DFT results

[r²SCAN] ordered Hf0.5Zr0.5O2 (Pc, no. 7), tungsten–magnesium defect pair (WHf–MgHf), polar o-phase, (001) planes stacked Hf/Zr/Hf/Zr, q = 0: Bader charge of one O atom 0.9 Å from the defect center = -1.08 e, Bader charge of one O atom 2.0 Å from the defect center = -1.33 e, Bader charge of one O atom 2.4 Å from the defect center = -1.35 e, Bader charge of one O atom 2.5 Å from the defect center = -1.24 e, average Bader charge of 2 O atoms 2.6 Å from the defect center = -1.27 e, Bader charge of one O atom 2.9 Å from the defect center = -1.38 e
[r²SCAN] rhombohedral LaAlO3 (R-3c), vacancy of Al next to interstitial H, charge -2: Bader charge of one O atom 1.4 Å from the defect center = -1.49 e, average Bader charge of 2 O atoms 2.0 Å from the defect center = -1.46 e, average Bader charge of 2 O atoms 2.1 Å from the defect center = -1.46 e, Bader charge of one O atom 2.5 Å from the defect center = -1.45 e, average Bader charge of 4 La atoms 3.0 Å from the defect center = 2.14 e, Bader charge of one Al atom 3.3 Å from the defect center = 2.52 e
[r²SCAN on r²SCAN+rVV10 geometries] bare MgO(100), surface O atom (bonded to 4 Mg, and to Mo of the adsorbate; 0.5 Å above the adsorbate-free surface's top heavy atom) beside intact adsorbed MoF6, coverage 0.71 per nm² (remark: a bond of the surface opens; less sure, as electrons probably drifted into a level that the hole pulls down): final-state Bader charge of O, including the core-hole charge = -0.83 e
[r²SCAN] tetragonal MoSi2 (I4/mmm, no. 139), brittle cleavage on a (001) plane containing an interstitial oxygen layer, C11b structure, 2.44 O per nm² or 1 per 4 primitive cells of the plane, charge-neutral cell, cleaved between atomic planes 1.33 Å apart, Si-terminated on both sides, O at the relaxed surface after cleavage: partial charge on oxygen from Bader analysis = -1.53 e, closest O-Si contact = 1.75 Å, signed perpendicular distance Δz of O above the outermost atom of the host = 1.10 Å
[r²SCAN on r²SCAN+rVV10 geometries] AlN(0001), with OH on three in four of the top Al atoms and H2O on the rest, surface O atom (bonded to H and Al, and to Mo of the adsorbate; donating an H bond to O; 0.1 Å above the adsorbate-free surface's top heavy atom) beside intact adsorbed MoO2Cl2, coverage 1.00 per nm² (remark: the slab has an unscreened polarization field; the surface is metastable, as it has a lower form): ground-state partial charge on O from Bader analysis = -1.45 e, final-state Bader charge of O, including the core-hole charge = -0.89 e
[r²SCAN on r²SCAN+rVV10 geometries] hydroxylated w-ZnO(0001) with a bridging OH coverage of 5.6 nm⁻², surface O atom (bonded to 2 H and Zn; donating 2 H bonds to O; 0.5 Å above the adsorbate-free surface's top heavy atom) beside reacted SiHMe3 (split into C3H9Si (on O) and H (on Zn)), adsorbed at an areal density of 0.92/nm² (remark: the slab has an unscreened polarization field; other products may be lower): ground-state partial charge on O from Bader analysis = -1.34 e, final-state Bader charge of O, including the core-hole charge = -0.85 e
[r²SCAN on r²SCAN+rVV10 geometries] (2×1)-reconstructed Si(100) surface with one Si–OH and one Si–H per dimer, all Si–OH on the same side of the row, surface O atom (bonded to H, and to Si of the adsorbate; donating an H bond to O; 1.4 Å above the adsorbate-free surface's top heavy atom) beside reacted SiF2 (turned into F2HOSi (with OH from the slab, on Si)), adsorbed at an areal density of 0.85/nm² (remark: the surface is metastable, as it has a lower form; other products may be lower): ground-state partial charge on O from Bader analysis = -1.47 e, final-state Bader charge of O, including the core-hole charge = -0.84 e
[r²SCAN on r²SCAN+rVV10 geometries] hydroxylated monoclinic HfO2(001), with 7.6 bridging OH per nm², O atom (bonded to C, and to Hf of the surface) of intact adsorbed acetic acid, coverage 0.95 per nm² (remark: at best metastable, as a reacted form is lower): ground-state partial charge on O from Bader analysis = -1.25 e, final-state Bader charge of O, including the core-hole charge = -0.73 e, Bader electrons gained by the adsorbate upon core-hole creation (overestimates the charge transfer) = 0.14
[r²SCAN on r²SCAN+rVV10 geometries] α-cristobalite SiO2(101) with 4.9 single silanols per nm², O atom (in C6H15O6Si; bonded to C and Si; accepting an H bond from O; one of 3 alike) of the adsorbed product of the step O-Si(OEt)3* + O3 → O-Si(OEt)2(OCHMe-OOOH)* (earlier: Si(OEt)4 binds at O-H and loses OEt as EtOH), coverage 0.61 per nm² (remark: the product may have lower forms): ground-state partial charge on O from Bader analysis = -1.39 e, final-state Bader charge of O, including the core-hole charge = -0.79 e, Bader electrons gained by the adsorbate upon core-hole creation (overestimates the charge transfer) = 0.10, spread of initial-state O 1s binding-energy shifts over like sites (maximum minus minimum) = 0.23 eV
[r²SCAN] cubic Y2O3 (Ia-3), Ge on Y's site next to Hf on Y's site, charge -2, on the Y site with 6 O at 2.28 Å and the Y site with 6 O at 2.25 to 2.33 Å: Bader charge of one O atom 3.7 Å from the defect center = -1.45 e, Bader charge of one O atom 3.8 Å from the defect center = -1.42 e, Bader charge of one O atom 3.9 Å from the defect center = -1.43 e, Bader charge of one Y atom 3.9 Å from the defect center = 2.12 e, Bader charge of one O atom 4.0 Å from the defect center = -1.46 e, Bader charge of one Y atom 4.4 Å from the defect center = 2.21 e
[r²SCAN] Ru (P63/mmc), interstitial O at the coherent twin boundary on (10-11): net atomic charge of O from Bader analysis, lowest-energy site in the fault = -0.99 e, dNN(O), lowest-energy fault site = 1.919 Å, oxygen Bader net charge away from the fault (bulk-like site) = -0.98 e, nearest-neighbor distance of O far from the fault = 1.879 Å, relaxation volume at a bulk-like site far from the fault plane = 11.0 Å³
[r²SCAN on r²SCAN+rVV10 geometries] (2×1)-reconstructed Ge(100) surface with one Ge–OH and one Ge–H per dimer, all Ge–OH on the same side of the row, surface O atom (bonded to Ge, and to Ti of the adsorbate; level with the adsorbate-free surface's top heavy atom) beside the adsorbed product of the step O-H* + Ti(NMe2)4 → O-Ti(NMe2)3* + HNMe2, adsorbed at an areal density of 0.78/nm² (remark: the product may have lower forms): ground-state partial charge on O from Bader analysis = -1.23 e, final-state Bader charge of O, including the core-hole charge = -0.76 e